Computed values

compound, method, remark, result
NbN on nitride planes Al·Al·Al·Al·Al·Al·Al·In·Al·Al·Al·Al on GaN at +0% strain, PBE, planes in order from the GaN, sheet carrier concentration 11.5 10¹²/cm²; buckling of the flattest nitride plane 0.58 Å; depth of the confined electron gas 13.7 Å; subband splitting energy 0.329 eV
"−1%-strained heterostructure on GaN with the barrier sequence (AlN)_10(GaN)_2, a top contact of TiC and In incorporated in channel plane 3", PBE, planes in order from the GaN, "sheet carrier concentration 10.7 10¹²/cm²; φ_b,mean 2.33 eV; buckling of the flattest nitride plane 0.60 Å; depth of the confined electron gas 5.98 Å; subband splitting energy 1.01 eV"